First-principles data

Crystal  Symmetry  System  Theory  Remark  Result
AlGa₂InP₄  R3m  -  DFT (PBEsol)  -  volume 21.5 Å³ per atom
Rb2TeO3  P321  +1.5% biaxial strain in the (0001) plane, other dimensions held  HISS  -  computed band gap 5.32 eV
Ag₂KNaTe₂  P-3m1  -  MACE-MPA-0 (machine-learned potential)  -  volume 29.2 Å³ per atom
AuLaPd₂  P4/mmm  -  PET-OMAD-S (machine-learned potential)  -  elastic constant C44 23.55 GPa; Poisson's ratio (Hill average) 0.402; longitudinal speed of sound in a polycrystal 3.400 km/s; transverse speed of sound in a polycrystal 1.377 km/s; elastic Debye temperature 173.8 K
Rh₂W  Cmcm  -  DFT (r2SCAN)  -  lattice constant a 2.754 Å; lattice constant b 14.19 Å; lattice constant c 4.379 Å; density 15.12 g/cm³; mean distance to the nearest neighbour 2.693 Å
LiCuAl2Se4  I-42m  -  DFT (PBEsol)  without LO-TO splitting  top optical phonon 407 cm⁻¹
Br₂F₂PdRb₂  Pmm2  -  evGW@r2SCAN  -  computed smallest direct gap 5.229 eV
Ta2CrFe  Fm-3m  -  r2SCAN+SOC  -  density of states within about 0.2 eV of the Fermi level 0.268 states/eV per atom
SrAg2SnSi  I4mm  -  DFT (r2SCAN)  -  lowest optical phonon at the zone centre (negative if imaginary) 50.31 cm⁻¹
TaCuGaAl  Pmmm  -  PET-MAD-S 1.6 (machine-learned potential)  -  volume 14.5 Å³ per atom
SiSH2  Cm  -  optB88-vdW  without LO-TO splitting  top optical phonon 4153 cm⁻¹
AgAuCa  Imm2  -  hybrid DFT (HSE06)  -  volume 23.3 Å³ per atom
AlHgKS₄Zn  C2  -  DFT (r2SCAN)  -  mean electronic relative permittivity 5.080; long-wavelength refractive index (mean over directions) 2.254
CdCuTiZn  Pmmm  -  hybrid DFT (HSE06)  -  computed band gap 0.00 eV
CuSiAsS  R3m  -  DFT (r2SCAN)  -  energy of formation -0.37 eV per atom
YInW2O8  P-3m1  -  DFT (PBEsol)  -  hole mass (harmonic mean over directions) 1.795 m_e; shear modulus (Hill average) 11.98 GPa; Young's modulus (Hill average) 32.12 GPa; elastic constant C11 69.12 GPa; elastic constant C12 37.46 GPa
PdPt₃  Cmmm  -  rSCAN  -  density of states within about 0.2 eV of the Fermi level 1.796 states/eV per atom; mean Fermi velocity 3.264 10⁵ m/s
Ta2NbRh  P4/mmm  -  hybrid DFT (HSE06)  -  energy of formation -0.37 eV per atom
Ba₄Ge₃O₁₀  I4/mmm  under uniaxial strain of +1.5% in the [110] direction  hybrid DFT (HSE06)  -  mean transverse strain -0.288 %
BaHPSr  P6₃mc  -  PET-OMat-S+D3(BJ) (machine-learned potential)  without LO-TO splitting  top optical phonon 901 cm⁻¹
C₃NNbTi₃  Amm2  -  GFN1-xTB (tight binding)  -  volume 9.2 Å³ per atom
GeSi  Fmmm  pressure: 2 GPa  Tersoff (force field)  doubtful: it relaxed to a cell whose proportions differ from the given one's by over 8%  lowest optical phonon at the zone centre (negative if imaginary) 199.8 cm⁻¹
Ge₂W  I4/mmm  -  hybrid DFT (HSE06)  -  energy of formation 0.05 eV per atom
BaGaSc  P4/nmm  -  HISS  -  lowest optical phonon at the zone centre (negative if imaginary) 67.34 cm⁻¹
NbRh₅  Cmmm  (001) plane strained biaxially by -2.4%  MS1  -  density of states within about 0.2 eV of the Fermi level 0.672 states/eV per atom
orthorhombic AgCNS  -  (001) plane strained biaxially by -3%  DFT-LDA  -  energy relative to the unstrained cell 4.305 meV/atom; mean in-plane stress, positive in tension -1.268 GPa
AsNbS  Immm  -  DFT-LDA  -  volume 16.8 Å³ per atom
Ag₅F₈La  I-4m2  -  DFT (PBEsol)  -  mean electron mass 0.65 electron masses
As₂CsK₂Rb₃  P3m1  -  DFT (r2SCAN)  -  lowest optical phonon at the zone centre (negative if imaginary) 37.57 cm⁻¹
CoNi₃Pt₂  P3m1  -  DFT-LDA  doubtful: it includes the strain energy of another functional's geometry  energy of formation 0.10 eV per atom
N₈Ta₅W₃  C2/m  -  hybrid DFT (HSE06)  -  volume 10.3 Å³ per atom
CaMnBr5Cl  P1  -  MS0  -  largest spin moment on one atom 3.053 μB